Computed values

According to rev-vdW-DF2, the reaction NbH3(cyclo[CCHCHCHCH])(Cp)* → NbH3(Cp)* + cyclo[CCHCHCHCH]* on Si-terminated NbSi2(10-12) has a r(Nb···C) of the scissile bond in the transition structure of 3.06 angstrom, an abs(ν_imag) at the TS, rigid slab of 124 cm⁻¹, a q_Bader(ads) at the TS of -1.30 e and a change in forward activation energy on including zero-point energy of -0.02 eV.